DFT results

## Ru(0001) (clean surface), reaction Ru(EtCp)2 → C14H17Ru* + H* (by C-H scission; Ru(EtCp)2 = bis(ethylcyclopentadienyl)ruthenium) at a full inhibitor layer of butanethiol (bound by BuSH → C4H9S* + ½ H2; 5.7 per nm²), less one molecule per cell,, 1.57 nm² cell, gas at 10 Pa
transition-state theory on r²SCAN+rVV10 results
remark: not checked against measurements; an unconfirmed saddle; with estimated vibrations
Arrhenius activation energy of the reaction from the adsorbed state (250 °C): 0.65 eV
log10 of the prefactor of the reaction from the adsorbed state in s⁻¹ (250 °C): 12.8
log10 of the rate constant of the reaction from the adsorbed state in s⁻¹ (250 °C): 6.6
log10 of the reverse rate constant in s⁻¹ (250 °C): 9.1
log10 of the reaction probability per collision (250 °C): -6.2

## gas-phase dissociation NbCl4(SMe) → NbCl3(SMe) + Cl
r²SCAN-D4//ωB97X-D3(BJ) results
remark: not checked against measurements
bond dissociation energy at 0 K: 3.11 eV

## the gas-phase dissociative electron attachment e⁻ + LaCl2(SH) → LaCl2 + SH⁻
r²SCAN-D4//ωB97X-D3(BJ) results
remark: not checked against measurements
thermochemical threshold energy at 0 K: 1.69 eV

## clean IrO2(110) surface, etch step HF(g) → F (on 1 Ir) + H (on 1 O) (HF splitting its H-F bond, starting over Ir and O), 1.20 nm² cell
r²SCAN+rVV10 results
remark: not checked against measurements; no saddle was found
activation barrier (from the start of the path): 0.00 eV